First-principles data

monoclinic HfO2 in P21/c, Si on Hf's site, net spin 1 μB at charge -1 and 0 μB at charge -2; HSE06 + one-dimensional multiphonon theory (remark: such values missed their lab check badly, and real capture can be far faster); direct multiphonon electron capture cross-section at 300 K, charge state -1: 1.5e-16 cm²; direct multiphonon electron capture cross-section at 150 K, charge state -1: 3.6e-17 cm²; direct multiphonon electron capture cross-section at 450 K, charge state -1: 2.9e-16 cm²; direct multiphonon electron capture coefficient at 300 K for the defect in charge state -1: 1.4e-09 cm³/s; apparent activation energy for thermally activated electron capture, from σ_n(T) near 300 K, capture at charge -1: 0.05 eV